DFT results

At the r2SCAN+D3(BJ)-ATM level, the (001) surface of monoclinic BaTiO3 (C2/c) (d_slab = 5.9 Å) shows a specific surface energy of 0.68 J m-2.

At the DFT (LDA) level, the (110) surface of ScRhCuAl (F-43m) (13.1 Å film) (remark: doubtful: it includes the strain energy of another functional's geometry) shows a specific surface energy of 1.64 J m-2.

According to PET-OMat-S (machine-learned potential), the (10-10) surface of hexagonal Ca2Mg3Ag (P6_3/mmc) (d_slab = 5.3 Å) has a specific surface energy of 0.61 J m-2.

According to DFT (PBEsol), the (110) surface of tetragonal ReGaSi (P4/nmm) (d_slab = 6.7 Å) has a specific surface energy of 2.21 J m-2.